Relaxed structures from a DFT study of interstitial H near the interface of orthorhombic Hf0.5Zr0.5O2(100) on amorphous SiO2

They can include metastable forms and reference structures, such as a clean host or a free molecule. Learned potentials proposed many of the starting structures, and made any amorphous part.

A periodic cell (HHf25O174Si37Zr25, charge +1), relaxed in r2SCAN:
262
Lattice="11.3069 0 0 0.0483 11.343 0 0 0 25.8547" pbc="T T T"
O 9.684 7.996 0.004
O 11.184 10.277 0.03
O 6.731 1.071 0.15
O 2.875 6.014 0.148
O 4.944 7.654 0.218
O 9.308 1.885 0.274
O 0.347 6.79 0.304
O 7.264 8.847 0.25
O 4.878 4.122 0.392
O 2.444 10.927 0.367
Zr 9.111 4.128 0.94
Hf 1.093 4.986 0.947
Zr 2.417 1.849 0.953
Hf 3.556 9.308 1.054
Zr 11.293 8.612 1.188
Zr 4.642 5.844 1.29
Zr 6.833 10.7 1.271
Hf 10.463 0.618 1.435
Hf 5.909 2.784 1.351
Hf 8.228 7.405 1.398
O 8.798 10.747 1.739
O 4.251 1.601 1.77
O 10.917 3.695 1.82
O 6.593 6.205 1.853
O 1.864 8.45 1.87
O 7.685 3.328 2.421
O 2.026 3.418 2.44
O 5.314 10.092 2.397
O 0.937 1.098 2.457
O 8.895 5.616 2.579
O 9.909 7.935 2.558
O 6.483 1.03 2.741
O 3.197 5.592 2.654
O 4.162 7.922 2.653
O 11.038 10.243 2.685
O 0.697 6.136 2.927
O 5.284 4.04 2.996
O 7.482 8.687 2.962
O 3.009 10.733 3.024
O 9.785 1.629 3.106
Zr 4.595 0.518 3.616
Zr 0.259 2.864 3.615
Zr 7.058 5.125 3.646
Zr 2.423 7.339 3.614
Zr 9.268 9.708 3.72
Hf 7.947 1.825 4.017
Hf 3.427 4.09 4.016
Hf 10.304 6.311 4.011
Hf 5.648 8.601 3.957
Hf 1.256 10.895 3.98
O 3.493 1.998 4.454
O 10.33 4.251 4.513
O 5.819 6.541 4.465
O 1.242 8.804 4.494
O 8.092 11.113 4.526
O 0.507 1.294 5.032
O 5.066 10.349 5.029
O 7.294 3.568 5.06
O 2.753 5.826 5.123
O 9.571 8.103 5.057
O 1.678 3.568 5.236
O 8.467 5.843 5.219
O 6.181 1.309 5.339
O 3.941 8.096 5.261
O 10.712 10.396 5.273
O 4.685 4.264 5.717
O 0.184 6.532 5.718
O 6.962 8.823 5.674
O 2.474 11.093 5.718
O 9.166 2.029 5.76
Zr 2.308 1.814 6.288
Zr 9.107 4.096 6.298
Zr 4.574 6.359 6.28
Zr 0.077 8.643 6.268
Zr 6.854 10.901 6.288
Hf 10.367 0.647 6.609
Hf 8.125 7.44 6.588
Hf 3.654 9.693 6.611
Hf 5.859 2.893 6.663
Hf 1.365 5.148 6.659
O 6.43 6.248 7.11
O 1.929 8.572 7.132
O 4.14 1.752 7.189
O 10.951 3.987 7.168
O 8.68 10.852 7.181
O 0.824 1.145 7.605
O 9.89 7.975 7.649
O 7.623 3.451 7.729
O 3.147 5.671 7.704
O 5.404 10.251 7.664
O 8.782 5.707 7.846
O 11.04 10.231 7.83
O 4.282 7.998 7.873
O 6.532 1.173 7.995
O 1.995 3.408 7.95
O 0.752 6.283 8.349
O 7.513 8.582 8.336
O 9.763 1.77 8.433
O 5.236 3.972 8.432
O 3.065 10.833 8.381
Zr 6.938 5.246 8.913
Zr 2.506 7.452 8.882
Zr 9.221 9.759 8.888
Zr 4.744 0.658 8.967
Zr 0.173 2.906 8.957
Hf 1.217 10.847 9.143
Hf 10.208 6.451 9.181
Hf 5.702 8.729 9.294
Hf 7.93 1.956 9.356
Hf 3.421 4.068 9.352
O 5.69 6.632 9.697
O 1.211 8.789 9.659
O 10.304 4.387 9.826
O 3.531 1.993 10
O 8.302 11.306 10.004
O 0.631 1.232 10.119
O 9.604 8.183 10.249
O 2.726 5.852 10.275
O 5.162 10.487 10.268
O 7.292 3.731 10.426
O 8.403 6.013 10.408
O 10.717 10.403 10.369
O 1.592 3.572 10.647
O 3.89 8.233 10.567
O 6.19 1.481 10.656
O 11.309 6.58 11.027
O 7.027 8.981 10.96
O 4.653 4.321 11.074
O 2.264 10.856 11.133
O 9.169 2.246 11.151
Zr 2.182 1.572 11.513
Zr 9.037 4.317 11.492
Zr 4.46 6.432 11.466
Zr 0.141 8.696 11.452
Hf 9.982 0.444 11.657
Zr 6.75 10.989 11.698
Hf 8.242 7.594 11.845
Hf 1.236 5.305 11.856
Hf 5.901 3.069 12.116
O 6.395 6.42 12.176
O 1.827 8.255 12.32
Hf 3.359 9.529 12.315
O 10.855 4.035 12.531
O 0.256 1.509 12.625
O 8.472 11.174 12.639
O 3.008 5.833 12.86
O 9.891 8.226 12.911
O 3.463 1.018 12.988
O 8.785 5.845 13.011
O 10.983 10.378 12.961
O 5.166 10.414 13.105
O 6.087 1.297 13.172
O 7.445 3.838 13.247
O 4.618 7.78 13.207
O 1.891 3.302 13.283
Si 0.282 2.909 13.391
O 4.533 3.437 13.611
Si 6.114 7.288 13.589
O 7.301 8.336 13.555
Si 4.787 0.528 13.794
O 0.789 5.879 13.792
Si 10.345 9.329 14.026
Si 7.805 5.189 14.145
O 2.707 9.894 14.196
Si 2.268 6.144 14.341
Si 3.156 3.531 14.398
O 6.498 6.069 14.639
O 11.051 2.707 14.877
O 0.297 8.772 14.862
O 2.868 4.9 15.202
O 2.526 7.461 15.219
Si 1.883 8.95 15.191
O 9.22 9.69 15.159
O 4.745 0.682 15.428
O 2.823 2.363 15.497
O 8.688 4.973 15.491
O 0.358 0.274 15.975
H 9.102 0.852 16.056
Si 11.242 1.791 16.162
Si 4.076 1.834 16.377
O 9.498 7.366 16.436
O 5.039 3.156 16.534
O 9.535 1.554 16.575
Si 9.211 8.954 16.627
Si 9.405 5.775 16.708
O 1.805 9.558 16.725
O 10.818 5.02 17.018
Si 0.561 10.472 17.176
O 0.57 2.644 17.337
O 7.484 3.025 17.297
O 7.791 9.182 17.423
O 10.445 9.696 17.409
Si 6.016 3.577 17.743
O 3.654 1.411 17.89
Si 8.659 2.184 17.934
Si 11.111 3.859 18.109
O 6.121 5.144 18.13
O 8.66 5.538 18.111
O 0.771 0.037 18.493
O 8.145 0.869 18.654
O 9.769 3.073 18.652
Si 7.081 8.911 18.891
O 5.579 2.725 19.041
Si 7.354 5.799 19.001
O 5.475 9.059 19.182
O 0.66 4.35 19.342
O 7.336 7.373 19.257
Si 4.253 1.843 19.357
O 1.301 6.909 19.682
O 7.81 9.929 19.918
Si 8.465 0.023 20.018
O 0.607 9.388 20.015
Si 0.337 10.961 19.988
O 4.716 0.526 20.141
O 10.084 11.226 20.155
O 3.305 2.666 20.394
O 7.484 5.051 20.416
Si 1.177 5.454 20.384
O 3.108 8.728 20.43
Si 1.57 8.244 20.569
Si 4.714 8.791 20.618
O 2.642 5.098 20.919
O 1.023 0.454 21.13
O 7.953 0.911 21.23
O 5.094 4.368 21.188
O 5.23 7.438 21.343
Si 3.584 3.913 21.438
Si 4.699 0.157 21.728
Si 6.592 4.62 21.699
O 0.184 5.542 21.658
O 5.104 9.936 21.701
O 1.048 7.969 22.08
O 7.231 3.259 22.26
O 3.272 0.4 22.377
Si 7.237 1.666 22.439
Si 1.706 0.663 22.571
O 5.747 1.064 22.556
O 6.517 5.768 22.835
Si 0.449 6.645 22.83
Si 5.482 7.02 22.897
O 3.398 3.682 23.032
O 1.416 2.151 23.136
O 4.097 6.68 23.639
O 10.398 6.787 23.679
O 6.186 8.22 23.746
O 1.22 10.935 23.669
O 8.101 1.391 23.778
O 1.625 6.229 23.837
Si 2.52 2.863 24.135
Si 2.835 6.955 24.657
O 3.313 1.737 24.959
O 2.669 8.486 25.145
Si 7.931 1.906 25.281
Si 10.19 6.454 25.27
Si 5.883 8.683 25.25
Si 1.135 11.109 25.261
O 1.875 3.597 25.482
O 10.687 4.807 25.517
O 7.439 3.41 25.626
O 5.209 10.11 25.623
O 0.591 1.236 25.779
O 8.639 5.907 25.812

A periodic cell (HHf25O174Si37Zr25, charge -1), relaxed in r2SCAN:
262
Lattice="11.3069 0 0 0.0483 11.343 0 0 0 25.8547" pbc="T T T"
O 9.687 8 -0.002
O 11.188 10.283 0.032
O 6.729 1.081 0.155
O 2.874 6.011 0.156
O 4.944 7.657 0.22
O 7.263 8.842 0.246
O 9.301 1.898 0.286
O 0.34 6.782 0.315
O 4.861 4.112 0.412
O 2.45 10.924 0.361
Zr 2.43 1.855 0.933
Zr 9.115 4.133 0.948
Hf 1.093 4.971 0.924
Hf 3.554 9.291 1.032
Zr 11.297 8.614 1.18
Zr 4.645 5.847 1.286
Zr 6.834 10.701 1.258
Hf 10.467 0.622 1.431
Hf 5.914 2.785 1.367
Hf 8.235 7.405 1.393
O 8.799 10.745 1.73
O 4.256 1.593 1.769
O 10.921 3.69 1.821
O 6.601 6.193 1.845
O 1.864 8.451 1.872
O 7.698 3.328 2.437
O 2.036 3.425 2.429
O 5.326 10.093 2.393
O 0.943 1.099 2.456
O 8.903 5.619 2.579
O 4.165 7.928 2.647
O 9.919 7.933 2.553
O 6.489 1.031 2.741
O 3.226 5.596 2.671
O 11.04 10.245 2.681
O 0.712 6.13 2.933
O 5.298 4.026 3.012
O 7.49 8.676 2.96
O 3.014 10.731 3.029
O 9.792 1.624 3.108
Zr 4.599 0.515 3.614
Zr 0.273 2.862 3.613
Zr 2.43 7.339 3.616
Zr 7.068 5.125 3.652
Zr 9.275 9.705 3.719
Hf 7.954 1.823 4.021
Hf 3.436 4.089 4.023
Hf 10.319 6.309 4.012
Hf 5.654 8.601 3.954
Hf 1.261 10.895 3.979
O 3.497 1.996 4.449
O 10.338 4.247 4.509
O 5.825 6.54 4.457
O 1.246 8.802 4.491
O 8.095 11.108 4.517
O 0.513 1.294 5.031
O 5.072 10.348 5.027
O 7.301 3.568 5.066
O 2.758 5.826 5.128
O 9.579 8.101 5.052
O 1.686 3.566 5.233
O 8.479 5.838 5.216
O 6.19 1.307 5.335
O 3.948 8.094 5.254
O 10.72 10.394 5.27
O 4.69 4.26 5.718
O 0.191 6.527 5.718
O 6.969 8.818 5.666
O 2.479 11.09 5.715
O 9.172 2.023 5.759
Zr 2.316 1.812 6.292
Zr 9.117 4.094 6.304
Zr 4.581 6.359 6.287
Zr 0.084 8.642 6.275
Zr 6.861 10.9 6.291
Hf 10.375 0.644 6.615
Hf 8.131 7.436 6.591
Hf 3.659 9.69 6.614
Hf 5.869 2.89 6.67
Hf 1.376 5.145 6.667
O 6.441 6.234 7.1
O 1.938 8.564 7.125
O 4.147 1.744 7.181
O 10.961 3.98 7.163
O 8.691 10.84 7.165
O 0.837 1.139 7.602
O 9.902 7.964 7.641
O 7.636 3.445 7.728
O 3.159 5.668 7.702
O 5.414 10.245 7.659
O 8.794 5.7 7.843
O 11.047 10.23 7.829
O 2.003 3.405 7.949
O 4.29 7.992 7.859
O 6.539 1.172 7.982
O 0.762 6.275 8.347
O 7.521 8.57 8.319
O 9.775 1.763 8.426
O 5.246 3.956 8.428
O 3.073 10.825 8.376
Zr 6.951 5.236 8.927
Zr 2.518 7.445 8.894
Zr 9.225 9.753 8.893
Zr 4.757 0.66 8.976
Zr 0.187 2.897 8.966
Hf 10.22 6.439 9.19
Hf 1.229 10.839 9.154
Hf 5.709 8.72 9.295
Hf 7.94 1.948 9.365
Hf 3.435 4.052 9.372
O 1.209 8.779 9.645
O 5.697 6.622 9.678
O 10.321 4.371 9.828
O 3.531 1.98 9.993
O 8.281 11.291 9.957
O 0.64 1.228 10.116
O 9.62 8.174 10.235
O 2.729 5.838 10.27
O 5.162 10.48 10.258
O 7.313 3.725 10.427
O 8.42 6 10.399
O 10.718 10.401 10.367
O 3.903 8.223 10.541
O 6.196 1.48 10.64
O 1.615 3.556 10.657
O 7.036 8.97 10.929
O 11.313 6.558 11.034
O 4.677 4.316 11.06
O 2.257 10.847 11.128
O 9.173 2.221 11.15
Zr 2.182 1.569 11.545
Zr 9.055 4.303 11.515
Zr 4.453 6.422 11.468
Zr 0.151 8.687 11.464
Hf 10.02 0.432 11.682
Zr 6.758 10.981 11.686
Hf 8.253 7.586 11.842
Hf 1.227 5.274 11.889
Hf 5.926 3.075 12.149
O 6.393 6.409 12.15
O 1.855 8.233 12.276
Hf 3.366 9.532 12.326
O 10.868 3.994 12.547
O 0.285 1.496 12.61
O 8.486 11.124 12.59
O 3.01 5.815 12.856
O 9.897 8.226 12.889
O 11.007 10.352 12.948
O 3.49 0.972 12.969
O 8.794 5.845 12.983
O 6.101 1.285 13.149
O 5.199 10.392 13.092
O 4.627 7.766 13.192
O 1.876 3.27 13.331
O 7.477 3.849 13.26
Si 0.256 2.861 13.469
O 7.3 8.325 13.522
O 4.523 3.426 13.574
Si 6.123 7.266 13.574
Si 4.816 0.502 13.796
O 0.804 5.864 13.802
Si 10.354 9.316 14.036
Si 7.862 5.203 14.182
O 2.714 9.867 14.175
Si 3.168 3.505 14.422
Si 2.283 6.124 14.358
O 6.511 6.055 14.617
O 0.324 8.72 14.808
O 10.919 2.599 14.87
O 9.224 9.671 15.128
O 2.91 4.89 15.201
O 2.558 7.454 15.201
Si 1.886 8.936 15.197
O 4.78 0.634 15.415
O 2.903 2.333 15.498
O 8.775 5.088 15.485
O 0.453 0.319 15.971
Si 11.042 1.758 16.273
Si 4.145 1.804 16.385
O 5.128 3.101 16.523
O 9.45 7.432 16.462
Si 9.216 9.022 16.639
O 1.81 9.549 16.705
O 9.577 1.273 16.785
Si 9.528 5.836 16.75
H 9.814 3.514 16.875
O 11.001 5.311 17.124
Si 0.585 10.528 17.143
O 0.592 2.655 17.304
O 7.569 3.006 17.33
O 7.788 9.258 17.425
O 10.49 9.71 17.383
Si 6.121 3.532 17.736
O 3.73 1.358 17.887
Si 8.797 2.136 17.94
Si 10.893 3.806 17.983
O 6.166 5.123 18.08
O 8.721 5.54 18.125
O 0.909 11.322 18.517
O 7.999 0.941 18.743
Si 7.082 8.932 18.88
O 9.792 2.909 18.97
Si 7.383 5.796 18.953
O 5.583 2.763 19.056
O 7.316 7.377 19.189
O 5.464 9.063 19.178
Si 4.296 1.837 19.349
O 0.519 4.321 19.268
O 1.231 6.887 19.672
O 7.787 9.92 19.945
Si 8.432 0.042 19.99
Si 0.309 10.943 19.967
O 0.568 9.371 20.099
O 10.057 11.2 20.065
O 4.767 0.532 20.157
Si 1.054 5.386 20.286
O 3.314 2.626 20.386
O 7.448 5.091 20.403
O 3.089 8.676 20.386
Si 1.545 8.2 20.555
Si 4.689 8.776 20.593
O 2.529 5.041 20.868
O 0.96 0.443 21.142
O 5.022 4.434 21.16
O 7.999 0.799 21.335
O 5.219 7.431 21.337
Si 3.526 3.914 21.381
Si 6.54 4.614 21.642
O 0.135 5.517 21.64
Si 4.69 0.143 21.729
O 5.03 9.909 21.709
O 1.105 7.913 22.099
O 7.139 3.223 22.185
O 3.253 0.421 22.358
Si 7.223 1.64 22.423
Si 1.681 0.654 22.545
O 5.746 1.003 22.601
O 6.484 5.731 22.829
Si 0.455 6.594 22.8
Si 5.47 6.997 22.877
O 3.368 3.677 22.995
O 1.389 2.13 23.152
O 4.085 6.679 23.641
O 10.413 6.78 23.677
O 6.187 8.187 23.744
O 1.228 10.924 23.67
O 8.092 1.46 23.786
O 1.604 6.173 23.857
Si 2.513 2.859 24.103
Si 2.814 6.931 24.643
O 3.318 1.749 24.951
O 2.651 8.462 25.149
Si 5.887 8.672 25.236
Si 7.922 1.93 25.287
Si 10.196 6.453 25.258
Si 1.139 11.111 25.253
O 1.874 3.592 25.467
O 10.684 4.799 25.516
O 5.213 10.101 25.61
O 7.427 3.428 25.663
O 0.595 1.236 25.783
O 8.646 5.909 25.811

A periodic cell (HHf25O174Si37Zr25, charge -1), relaxed in r2SCAN:
262
Lattice="11.3069 0 0 0.0483 11.343 0 0 0 25.8547" pbc="T T T"
O 9.69 7.999 0.019
O 11.189 10.277 0.038
O 6.73 1.081 0.145
O 2.888 6.013 0.165
O 4.962 7.65 0.237
O 9.3 1.891 0.278
O 0.35 6.787 0.327
O 7.273 8.848 0.263
O 4.868 4.114 0.411
O 2.446 10.916 0.377
Hf 1.102 4.976 0.943
Zr 2.423 1.848 0.959
Zr 9.117 4.13 0.955
Hf 3.563 9.293 1.047
Zr 11.296 8.615 1.2
Zr 4.649 5.84 1.305
Zr 6.831 10.709 1.264
Hf 10.46 0.62 1.437
Hf 5.913 2.784 1.367
Hf 8.234 7.403 1.408
O 8.795 10.745 1.737
O 4.255 1.595 1.78
O 10.923 3.685 1.824
O 6.605 6.189 1.855
O 1.868 8.449 1.874
O 7.693 3.326 2.438
O 2.03 3.418 2.441
O 5.324 10.09 2.4
O 0.936 1.093 2.465
O 8.903 5.613 2.586
O 9.916 7.931 2.568
O 6.487 1.029 2.74
O 3.208 5.59 2.67
O 4.164 7.92 2.655
O 11.033 10.244 2.69
O 0.704 6.127 2.939
O 5.289 4.034 3.008
O 7.487 8.669 2.974
O 3.011 10.73 3.039
O 9.784 1.624 3.109
Zr 4.598 0.515 3.626
Zr 0.263 2.858 3.624
Zr 2.425 7.337 3.626
Zr 7.064 5.121 3.659
Zr 9.268 9.701 3.731
Hf 7.948 1.819 4.026
Hf 3.427 4.085 4.029
Hf 10.311 6.305 4.022
Hf 5.649 8.597 3.963
Hf 1.256 10.889 3.989
O 3.489 1.991 4.457
O 10.329 4.241 4.514
O 5.816 6.535 4.461
O 1.233 8.796 4.494
O 8.085 11.104 4.522
O 0.502 1.289 5.039
O 5.061 10.342 5.034
O 7.292 3.56 5.066
O 2.748 5.82 5.13
O 9.567 8.096 5.063
O 1.676 3.561 5.236
O 8.471 5.832 5.222
O 6.175 1.299 5.332
O 3.936 8.089 5.257
O 10.711 10.388 5.279
O 4.68 4.255 5.719
O 0.182 6.524 5.724
O 6.957 8.812 5.675
O 2.467 11.084 5.724
O 9.163 2.015 5.762
Zr 2.3 1.806 6.301
Zr 9.103 4.086 6.312
Zr 4.57 6.354 6.293
Zr 0.067 8.636 6.286
Zr 6.85 10.895 6.299
Hf 10.363 0.635 6.628
Hf 8.118 7.428 6.601
Hf 3.647 9.684 6.621
Hf 5.855 2.88 6.671
Hf 1.362 5.138 6.672
O 6.43 6.223 7.098
O 1.923 8.558 7.128
O 4.132 1.734 7.188
O 10.946 3.973 7.168
O 8.678 10.83 7.171
O 0.824 1.129 7.615
O 9.888 7.953 7.65
O 7.621 3.433 7.723
O 3.144 5.66 7.702
O 5.4 10.238 7.665
O 11.03 10.221 7.841
O 1.987 3.394 7.944
O 8.775 5.691 7.851
O 4.275 7.985 7.857
O 6.526 1.162 7.979
O 7.505 8.561 8.324
O 9.76 1.752 8.429
O 5.23 3.946 8.423
O 0.744 6.264 8.35
O 3.055 10.812 8.385
Zr 6.937 5.221 8.929
Zr 2.498 7.446 8.893
Zr 9.208 9.739 8.907
Zr 4.745 0.646 8.981
Zr 0.167 2.894 8.975
Hf 10.203 6.423 9.203
Hf 1.211 10.828 9.169
Hf 5.694 8.71 9.299
Hf 7.929 1.931 9.367
Hf 3.417 4.044 9.362
O 5.679 6.612 9.663
O 1.185 8.77 9.654
O 10.296 4.359 9.832
O 3.518 1.968 10.005
O 8.261 11.275 9.961
O 0.609 1.218 10.135
O 9.593 8.159 10.246
O 2.709 5.831 10.258
O 5.144 10.466 10.264
O 7.29 3.704 10.409
O 8.401 5.98 10.419
O 10.697 10.389 10.382
O 3.875 8.218 10.53
O 6.176 1.455 10.631
O 1.595 3.543 10.634
O 7.018 8.954 10.939
O 4.651 4.312 11.045
O 11.297 6.554 11.03
O 2.233 10.837 11.136
O 9.149 2.206 11.16
Zr 4.436 6.423 11.449
Zr 2.161 1.557 11.544
Zr 9.013 4.289 11.542
Zr 0.12 8.675 11.477
Hf 10.003 0.423 11.7
Zr 6.735 10.957 11.697
Hf 1.229 5.273 11.86
Hf 8.227 7.559 11.868
Hf 5.88 3.041 12.111
O 6.362 6.429 12.129
O 1.829 8.224 12.287
Hf 3.338 9.52 12.353
O 10.853 3.996 12.531
O 8.461 11.118 12.597
O 0.255 1.493 12.652
O 3.024 5.806 12.843
O 9.873 8.196 12.905
O 3.458 0.95 12.977
O 8.722 5.806 13.03
O 10.968 10.329 12.968
O 6.072 1.262 13.144
O 5.17 10.377 13.113
O 7.407 3.815 13.198
O 4.59 7.782 13.173
O 1.89 3.275 13.275
Si 0.271 2.891 13.453
O 7.267 8.31 13.539
O 4.51 3.398 13.568
Si 6.079 7.263 13.568
Si 4.789 0.494 13.803
O 0.819 5.853 13.75
Si 10.308 9.289 14.057
Si 7.754 5.131 14.203
O 2.671 9.858 14.2
Si 2.281 6.123 14.334
Si 3.154 3.502 14.401
O 6.4 6.021 14.579
O 0.28 8.71 14.837
O 11.077 2.722 14.926
O 9.177 9.663 15.135
O 2.892 4.884 15.184
O 2.524 7.443 15.206
Si 1.841 8.92 15.215
H 10.389 6.198 15.311
O 4.743 0.646 15.424
O 2.856 2.34 15.487
O 8.505 4.865 15.564
O 0.425 0.316 15.976
Si 11.105 1.78 16.246
Si 4.1 1.819 16.382
O 5.073 3.122 16.516
Si 9.594 5.848 16.51
O 9.555 1.54 16.627
O 9.233 7.502 16.74
Si 9.111 9.072 16.679
O 1.747 9.531 16.729
O 10.886 4.959 17.151
Si 0.532 10.522 17.158
O 7.496 2.943 17.337
O 0.57 2.59 17.4
O 7.681 9.456 17.422
O 10.396 9.809 17.398
Si 6.075 3.559 17.72
O 3.669 1.397 17.891
Si 8.728 2.105 17.896
O 6.157 5.136 18.046
O 8.744 5.501 17.986
Si 11.081 3.777 18.199
O 0.87 11.339 18.52
O 8.126 0.853 18.713
O 9.746 3.01 18.779
Si 7.454 5.816 18.823
Si 7.064 8.965 18.86
O 5.55 2.774 19.043
O 7.306 7.4 19.068
O 5.46 9.112 19.213
Si 4.26 1.863 19.35
O 0.674 4.238 19.45
O 1.304 6.864 19.716
O 0.596 9.348 20.049
O 7.823 9.881 19.973
Si 0.341 10.925 19.988
Si 8.523 11.333 20.022
O 4.714 0.545 20.148
O 10.098 11.19 20.189
O 7.487 5.147 20.317
O 3.311 2.669 20.412
Si 1.165 5.402 20.41
O 3.108 8.72 20.453
Si 1.575 8.211 20.577
Si 4.716 8.82 20.635
O 2.633 5.101 20.993
O 1.042 0.413 21.139
O 5.1 4.399 21.184
O 7.982 0.822 21.296
Si 3.604 3.916 21.441
O 5.236 7.466 21.36
Si 6.634 4.66 21.583
Si 4.71 0.19 21.731
O 0.179 5.526 21.698
O 5.088 9.962 21.736
O 7.277 3.281 22.127
O 1.087 7.95 22.109
O 3.291 0.432 22.41
Si 7.254 1.701 22.39
O 5.75 1.124 22.546
Si 1.716 0.656 22.565
O 6.561 5.766 22.783
Si 0.47 6.633 22.843
Si 5.514 7.001 22.884
O 3.433 3.656 23.045
O 1.418 2.139 23.153
O 4.138 6.651 23.66
O 10.422 6.8 23.703
O 1.235 10.932 23.681
O 8.09 1.48 23.768
O 6.213 8.192 23.763
O 1.638 6.21 23.866
Si 2.536 2.851 24.131
Si 2.863 6.934 24.655
O 3.317 1.73 24.98
O 2.698 8.469 25.147
Si 7.922 1.933 25.278
Si 10.202 6.456 25.281
Si 5.898 8.671 25.253
Si 1.141 11.109 25.266
O 1.886 3.592 25.483
O 10.694 4.805 25.527
O 5.221 10.1 25.621
O 7.431 3.429 25.661
O 0.593 1.234 25.792
O 8.651 5.909 25.822
